{"formula": "rock-salt YN", "sg": "Fm-3m", "case": "Sr substituting for Y, 1 in 27", "xc": "DFT-r2SCAN", "lattice parameter a [Å]": 4.910, "average distance from the dopant site to its 6 nearest neighbors [Å]": 2.575, "change in average atomic volume [%]": 0.835}
{"formula": "Br2I2Pt", "sg": "No. 2", "case": "neutral antisite I on the Br sublattice (site 1 of 2), 30-atom supercell", "xc": "r2SCAN+D3(BJ)", "mean outward displacement of first-shell atoms from the defect site [Å]": 0.032, "largest displacement of a host atom [Å]": 0.081}
{"formula": "zinc-blende SnC", "sg": "F-43m", "case": "neutral C vacancy, 32-atom cell", "xc": "DFT-r2SCAN", "mean outward displacement of first-shell atoms from the defect site [Å]": -0.069, "largest displacement of a host atom [Å]": 0.069}
{"formula": "HIOSr(11-20) surface", "sg": "No. 186", "case": "8.4 Å slab", "xc": "DFT-PBEsol", "conduction band minimum below the vacuum level [eV]": 1.99}
{"formula": "B2CaCo2N(100) surface", "sg": "No. 139", "case": "6.9 Å slab", "xc": "DFT-r2SCAN", "WF [eV]": 3.77}
{"formula": "InMg2N4Sb", "sg": "No. 31", "case": "Ge on the Sb site, 1-in-4 replacement", "xc": "vdW-DF2", "remark": "doubtful: the moment doesn't fit the electron count, so bands are partly filled on this k-mesh", "net spin magnetization integrated over the cell [μB]": 0.894, "largest single-site spin moment (m_max) [μB]": 0.308}
{"formula": "W2Fe3Si", "sg": "P63/mmc", "xc": "DFT-HSE06", "DOS within ~0.4 eV of EF [states/eV per atom]": 0.206, "spin polarization near the Fermi level [%]": 6.09, "largest single-site spin moment (m_max) [μB]": 2.810}
{"formula": "Ca5MnSe6", "sg": "C2/m", "case": "neutral Ca vacancy (site 1 of 3), 36-atom cell", "xc": "DFT-PBEsol", "calculated largest gap near EF [eV]": 0.569, "calculated occupied-unoccupied gap [eV]": 0.000}
{"formula": "Al3Zn3Zr2", "sg": "No. 47", "case": "Ti on the Zr site, 1-in-8 replacement", "xc": "DFT-PBEsol", "DOS within ~0.4 eV of EF [states/eV per atom]": 0.299}
{"formula": "cadmium tin phosphide chalcopyrite", "case": "Ta on the Sn site, 1-in-8 replacement", "xc": "SCAN", "net spin magnetization integrated over the cell [μB]": 1, "largest single-site spin moment (m_max) [μB]": 0.505}
{"formula": "PRu2SiSr", "sg": "No. 107", "xc": "r2SCAN+D3(BJ)-ATM", "calculated band-gap energy [eV]": 0.00}
{"formula": "AlGa3La3", "sg": "No. 44", "xc": "DFT-PBEsol", "calculated band-gap energy [eV]": 0.00}
{"formula": "BaAu3Si", "sg": "P21/m", "case": "Sn substituting for Si, 1 in 6", "xc": "DFT-r2SCAN", "DOS within ~0.4 eV of EF [states/eV per atom]": 0.354}
{"formula": "Os2P12Ru", "sg": "No. 2", "xc": "MGGAC", "electron band mass [mₑ]": 0.54}
{"formula": "S4Sc8Se3", "sg": "No. 12", "case": "N on the S site (site 3 of 3), 1-in-8 replacement", "xc": "DFT-PBEsol", "substitution energy [eV]": 0.81}
{"formula": "Cu4In5PbTi6", "sg": "No. 38", "xc": "r2SCAN+rVV10", "ΔHf [eV/atom]": -0.18}
{"formula": "Pb3SeSn3Te5", "sg": "No. 10", "case": "Al on the Pb site (next to 6 Te), 1-in-6 replacement", "xc": "DFT (LDA)", "substitution energy [eV]": 0.45}
{"formula": "Cu2Rh", "sg": "No. 164", "case": "Fe on the Rh site, 1-in-9 replacement", "xc": "DFT-r2SCAN", "remark": "doubtful", "spin polarization near the Fermi level [%]": 4.28, "net spin magnetization integrated over the cell [μB]": 1.698}
{"formula": "ordered LaPd2In0.5Al0.5(10-10) surface", "sg": "No. 164", "case": "3.9 Å slab", "xc": "MS1", "remark": "doubtful", "WF [eV]": 3.03}
{"formula": "CuPtSb", "sg": "F-43m", "case": "(110) surface, 10.7 Å film", "xc": "DFT-HSE06", "DOS within ~0.2 eV of EF [states/eV per atom]": 0.396}
{"formula": "Nb3Pd2(101) surface", "sg": "No. 139", "case": "8.3 Å slab", "xc": "DFT-r2SCAN", "DOS within ~0.2 eV of EF [states/eV per atom]": 0.983}
{"formula": "Au3Ga6Sr2", "sg": "No. 157", "case": "neutral Au self-interstitial, 33 atoms per supercell, pure elements as reference", "xc": "DFT-r2SCAN", "formation enthalpy [eV]": 0.53}
{"formula": "V2Mo2Al3", "sg": "R-3m", "case": "(0001) surface, 6.1 Å film", "xc": "DFT-HSE06", "DOS within ~0.2 eV of EF [states/eV per atom]": 0.525}
{"formula": "Ni5O8", "sg": "C2/m", "case": "(100) surface, 9.0 Å film", "xc": "DFT-PBEsol", "remark": "not the ground state", "WF [eV]": 5.53}